{"compound": "BaPdSc₂Se₄", "space_group": "Cmcm", "method": "r2SCAN", "mean Bader basin volume (Ba) [Å³]": 25.6, "mean Bader basin volume (Pd) [Å³]": 19.9, "mean Bader basin volume (Sc) [Å³]": 11.5, "mean Bader basin volume (Se) [Å³]": 30.8}